According to optPBE-vdW, the RhCu4Al5(101) surface (space group P4/m, tetragonal) (10.9 Å film) (remark: doubtful: it includes the strain energy of another functional's geometry) has an E_surf of 1.38 J/m². According to r2SCAN, a neutral Zn vacancy (site 2 of 3) in Sc4AgZn5 (space group P4/mmm) (40-atom cell) has a mean radial displacement of the defect's first coordination shell (positive outward) of -0.066 angstrom and a largest displacement of a host atom of 0.102 angstrom. At the AM05 level, Sr2PdAg3Zn4 (space group P-4m2, tetragonal) shows an E_form of -0.23 eV per atom. At the HSE06 level, ordered AgTa0.5Nb0.5O3 (space group P4/mmm, tetragonal) shows an excess enthalpy over a mechanical mixture of Pm-3m AgTaO3 and Pm-3m AgNbO3 of 0.360 meV per atom. According to HSE06+SOC, neutral antisite Sb on the As sublattice (SbAs) in Al6PAsSb4 (space group P1, triclinic) (48-atom cell) has a calculated largest spacing between adjacent energy levels near the Fermi level of 1.377 eV and a calculated energy separation between the highest filled and lowest empty states of 1.377 eV. At the PBEsol+D3 level, a freestanding sheet of SnAs (space group R3m, rhombohedral) (1 layer) (remark: doubtful: it includes the strain energy of another functional's geometry) shows an E_form of 0.09 eV per atom. At the rev-vdW-DF2 level, Ca2Ir3PdGe4 (space group P-4m2, tetragonal) shows a D(E) averaged from about 0.4 eV below to about 0.4 eV above E_F of 0.527 states/eV per atom. At the MACE-MPA-0 (machine-learned potential) level, RuPt (space group P4/nmm) shows an E_form of -0.04 eV per atom. At the rev-vdW-DF2 level, Sn substituting for Al in PtNi3Al4 (space group I4/mmm) (1 in 16) (remark: doubtful: it includes the strain energy of another functional's geometry) shows a substitution energy E_sub of 2.25 eV. According to HSE06, the GaAl2Sb3(010) surface (space group Cc, monoclinic) (19.5 Å film) has a CBM depth below vacuum of 3.94 eV. At the PBEsol level, the neutral Sc self-interstitial (Sc_i) in MgScSe2 (space group P-3m1, trigonal) (36-atom cell) shows a D(E) averaged from about 0.4 eV below to about 0.4 eV above E_F of 0.421 states/eV per atom. According to r2SCAN+SOC, Nb8Al (space group Fmmm, orthorhombic) has a D(E) averaged from about 0.4 eV below to about 0.4 eV above E_F of 1.019 states/eV per atom.